DFT results

GGA-PBEsol gives Sr2TiNbO6 [C2/m] a near-Fermi-level density of states (DOS, window half-width ≈ 0.2 eV) of 0.207 states/eV per atom.

SCAN+rVV10 gives Sc$_{2}$Cr$_{2}$CSi$_{2}$ [C2/m] (at p = 12 GPa) a near-Fermi-level density of states (DOS, window half-width ≈ 0.2 eV) of 0.313 states/eV per atom.

vdW-DF-cx predicts that RhPd$_{3}$ [C2/m] has a near-Fermi-level density of states (DOS, window half-width ≈ 0.2 eV) of 2.022 states/eV per atom and an avg. Fermi velocity v$_{F}$ of 2.474 10⁵ m/s.

LAK predicts that BaCa$_{2}$Zn$_{2}$MgCd [R3m] has a near-Fermi-level density of states (DOS, window half-width ≈ 0.2 eV) of 0.811 states/eV per atom.

BEEF-vdW predicts that MoCo$_{5}$ [Cmmm] has a near-Fermi-level density of states (DOS, window half-width ≈ 0.2 eV) of 1.204 states/eV per atom, a spin polarization near E$_{F}$ of -44.96 % and a maximum atom-resolved spin moment of 1.401 μB.

optB86b-vdW gives Ag$_{4}$Pb [C2/m] (remark: doubtful: the cells may differ in a second way, such as a distortion that only some of them made, so their differences needn't come from the stated change) a near-Fermi-level density of states (DOS, window half-width ≈ 0.2 eV) of 0.261 states/eV per atom.

GGA-PBEsol gives FeAlSn [I4mm] ((001) biaxial strain, ε = +1.5%) a near-Fermi-level density of states (DOS, window half-width ≈ 0.2 eV) of 0.201 states/eV per atom, an avg. Fermi velocity v$_{F}$ of 5.732 10⁵ m/s, a spin polarization near E$_{F}$ of 85.62 %, a maximum atom-resolved spin moment of 1.189 μB, a magnetocrystalline anisotropy energy E$_{MCA}$ (positive favors an easy axis) of 0.032 meV per atom and an E$_{MCA}$/V (easy axis positive) of 0.330 MJ/m³.

revTPSS predicts that UWN$_{4}$ [P4/mmm] has a near-Fermi-level density of states (DOS, window half-width ≈ 0.2 eV) of 0.387 states/eV per atom.

GGA-PBEsol predicts that CsCd$_{4}$Bi$_{3}$ [P4/mmm] (uniaxially strained by +2.4% along [110], zero transverse strain) has a near-Fermi-level density of states (DOS, window half-width ≈ 0.2 eV) of 0.218 states/eV per atom, a ΔE vs. the undeformed cell of 1.565 meV per atom and a stress along the uniaxial loading direction (positive for tension) of 0.824 GPa.

PBEsol+SOC predicts that GdCoGe$_{3}$ [I4mm] has a near-Fermi-level density of states (DOS, window half-width ≈ 0.2 eV) of 0.413 states/eV per atom, a maximum atom-resolved spin moment of 6.684 μB and a max. abs. orbital moment on a single atom of 0.106 μB.

r2SCAN+rVV10 predicts that CrIrTe [Cmcm] has a near-Fermi-level density of states (DOS, window half-width ≈ 0.2 eV) of 0.354 states/eV per atom.

MGGAC gives NbPd$_{2}$ [Immm] (uniaxial strain ∥ [100]: +3%) a near-Fermi-level density of states (DOS, window half-width ≈ 0.2 eV) of 0.591 states/eV per atom and an avg. Fermi velocity v$_{F}$ of 5.195 10⁵ m/s.